β-Si3N4(10-10) with 4.5 NH2 and 4.5 NH per nm², after Br-for-NH2 exchange at 3.0 per nm², in-plane supercell area: 1.32 nm2 / r2SCAN+rVV10 / number of broken back bonds per cell 0
reconstructed clean C54-TiSi2(001) after adsorption of 11.5 F per nm², in-plane supercell area: 1.57 nm2 / r2SCAN+rVV10 (remark: a rebuilt layer, which a real surface needn't reach) / number of broken back bonds per cell 40
bare buckled-dimer Si(100), p(2×2) cell, following sulfur adsorption to 3.4 × 10¹⁴ cm⁻², in-plane supercell area: 1.18 nm2 / r2SCAN+rVV10 (remark: a rebuilt layer, which a real surface needn't reach) / number of broken back bonds per cell 2
rearranged F-containing amorphous Al2O3 after replacement of 3.6 O/nm² with 2 F each, in-plane supercell area: 1.11 nm2 / r2SCAN+rVV10 (remark: a rebuilt layer, which a real surface needn't reach; one patch of a glass that a learned potential made) / number of broken back bonds per cell 12